First-principles data

According to PBEsol on HSE06 geometries, Au on Si's site next to In on Si's site in diamond cubic Si in Fd-3m (charge +1, spin 1/2, about Cs symmetry, nucleus: Au with 3 Si at 2.40 to 2.43 Å and 1 In at 2.73 Å, part of the defect, 2.4 Å from the atom with the most spin) has a Voronoi spin population of the atom of 0.107 electrons.